Simulation summary

1. InSb (F-43m) with C on 1.56% of the In sites (2.3×10²⁰ cm⁻³), periodic array of neutral dopants, at the undoped r2SCAN+rVV10 lattice: r2SCAN (remark: not checked against measurements) average linear lattice strain if the cell were allowed to relax -0.291 %, dopant-induced linear strain normalized to dopant density -12.89 Å^3, theoretical lattice-strain component of ΔEg upon doping 0.053 eV
2. LiNbO3-type TaLiO₃, cerium at the lithium position: HSE06 shortest Ce–O bond length, q = +3 2.14 angstrom, off-center displacement of Ce (charge state +3) 0.44 angstrom, shortest Ce–O bond length, q = +2 2.24 angstrom, off-center displacement of Ce (charge state +2) 0.51 angstrom, shortest Ce–O bond length, q = +1 2.24 angstrom, off-center displacement of Ce (charge state +1) 0.56 angstrom
3. bare Rh(111), surface Rh atom (bonded to 9 Rh, and to Si of the adsorbate; 0.1 Å above the adsorbate-free surface's top heavy atom; one of 2 alike) beside reacted SiH2 (split into SiH (on Rh) and H (on Rh)), coverage 1.01 per nm²: r2SCAN ΔSCF on r2SCAN+rVV10 geometries (remark: its lab check passed, but had no case like this; other products may be lower) Rh 3d5/2 binding energy (referenced to the Fermi level, calibrated to one measured line) 306.96 eV, XPS chemical shift of Rh 3d5/2 from the substrate component -0.26 eV, initial-state contribution to the Rh 3d5/2 core-level shift relative to the substrate peak -0.45 eV, ΔBE_final(Rh 3d5/2) vs. substrate peak 0.19 eV
4. BAs (F-43m), under a constant hydrostatic tension of 2 GPa, in shear on (111) along [11-2], other stresses relaxed, stress and strain counted from the hydrostatic state: PBEsol (remark: not checked against measurements; another distortion may set in much earlier) τ_ideal (true shear stress, first peak) 18.4 GPa, γ_eng at τ_peak 49 %
5. I⁻ coordination to aqueous [Mn(H₂O)₆]²⁺ forming [MnI(H₂O)₅]⁺ and releasing H₂O: PBE0-D3(BJ)/SMD//B3LYP-D4 with 12 explicit outer waters (remark: the same calculation in ωB97M-V/SMD missed its lab check; the method's mean absolute error on like measurements is 3.3 log units) common logarithm of the equilibrium binding constant at 25 °C -1.6
6. amorphous In-Ga oxide (In:Ga = 3:1), O atom (bonded to 2 In and 1 Ga at 1.83 to 2.17 Å), defect-free, quenched sample 6: HSE06 on r2SCAN geometries (remark: such values missed their lab check; a learned potential made the glass) C_Q(¹⁷O) 5.20 MHz
7. Al₃Ru₂ (I4/mmm), vacancy-mediated migration of yttrium, on Al's site, paired with a vacancy of Al: RPBE on r2SCAN geometries (remark: not checked against measurements; an upper bound; activation energies built on it missed their lab check) in-plane migration barrier, (001) plane 1.58 eV, upper bound on the 3D migration barrier 3.54 eV, highest transition-state energy among the impurity hops, referenced to the ground-state impurity–vacancy complex 0.32 eV
8. initially bare MgO(100), then modified (O replaced by 2 Cl: 5.7 per nm²), recoil ejection of MgCl from the surface, kick along the outward normal to the group MgCl as a whole with ligands that it shared with its neighbours, which has 5 Mg-Cl and 1 Cl-Mg bonds to the surface and whose Mg lies 1.42 Å below the highest atom, 1.41 nm² cell at 0 K: r2SCAN mean Bader charge on the bonded Mg neighbors before the kick 1.68 e
9. the aqueous cleavage of the Hf-O bond of Hf(OH)3-OHf(OH)3 (a cluster model of HfO2) by HF, 3 further explicit waters, etchant at 1 mol/L, an alternative to the lowest path found, a path on which the metal first binds the new group: LC-ωPBE-D3(BJ)/SMD//B3LYP-D4 (remark: this method missed its lab check; the metal has fewer neighbors than in many solids, so may react far more easily than its film; the metal may hold too few waters; ωB97M-V's barriers on metals are below measured ones; forms with a further bridge, which can be much lower, were left out) ΔG‡ at 25 °C (maximum rise in G from the reactants or any prior minimum) 57.1 kJ/mol
10. TiSi₂(131) surface step SiBrI₃(ad) → SiI₃(ad) + Br(ad) (Strukturbericht C54, Si/Ti-terminated, cell edges a < b < c): rev-vdW-DF2 (remark: this method missed its lab check; it probably has a faster way to split; only an estimate, as no saddle converged; a reactant or product has no intact minimum) transition-state level on the energy profile, with the gas-phase reactant as zero -2.88 eV
11. HfSiO₄ (I4₁/amd), copper at the hafnium position, charge -2, spin 1/2, about C2v symmetry, nucleus: Si with 4 O at 1.62 to 1.64 Å, 3.51 Å from the atom with the most spin, mean of 2 alike: r2SCAN on HSE06 geometries atomic spin population (Voronoi partitioning) 0.004 electrons
12. α-cristobalite SiO2(101) with 4.9 single silanols per nm², Mn atom (in C3MnO3; bonded to 3 C, and to 2 O of the surface) of the adsorbed product of the step O-H* + Mn(MeCp)(CO)3 → O-Mn(CO)3* + MeCpH, coverage 0.61 per nm²: HSE06 ΔSCF on r2SCAN+rVV10 geometries (remark: not checked against measurements; the product may have lower forms; less sure for a transition metal in a compound) core-level Mn 2p3/2 binding-energy shift (relative to Mn bonded to 8 C in gaseous Mn(MeCp)(CO)3) 0.80 eV
13. SiC (P6₃mc), Cl substituting for C at the 90° C-core basal Shockley partial, 4H polytype, Burgers vector 1/3⟨1-100⟩, line along ⟨11-20⟩, glide plane (0001), core structure: glide set, with the single-period reconstruction, one defect per 12.3 Å of line: dielectric-dependent r2SCAN hybrid on r2SCAN geometries (remark: the same calculation in r2SCAN missed its lab check in Si; the clean core has a lower form, which was corrected for) defect–dislocation binding energy at midgap EF, q = +1 at the core and q = +3 in the bulk, positive for attraction 3.16 eV
14. a-In-Zn-O (cation ratio In:Zn = 1:1), Zn atom (neighbours O at 1.95, 1.98, 2.00 and 2.07 Å; nearest metal Zn at 2.68 Å; 2.52 Å from the defect) at interstitial H (charge +1; as a hydroxyl; nearest metals Zn at 2.5 Å, Zn at 2.6 Å, Zn at 2.6 Å, In at 2.6 Å and In at 2.8 Å): LAK on r2SCAN geometries (remark: such values missed their lab check; a learned potential made the glass) ⁶⁷Zn NMR quadrupolar coupling parameter C_Q 25.8 MHz, EFG tensor asymmetry 0.79
15. CH₂CH₂N(CH₂)CH₂* → CH₂CH₂NCH₂* + CH₂* on Al-terminated Ni₂Al₃(10-11): RPBE//rev-vdW-DF2 activation energy (Ea) relative to the adsorbed reactant state 1.50 eV
16. a-Ga₂O₃ + 1 H2O (incorporated molecularly or as 2 OH), mean over sites beside voids, Fermi level at the conduction band minimum, against water vapour: r2SCAN (remark: a learned potential made the glass; not checked against measurements, and a related check on crystals missed; without dispersion) defect formation energy in charge state 0, two-hydroxyl configuration -1.06 eV, formation energy, charge 0, as a whole molecule -0.64 eV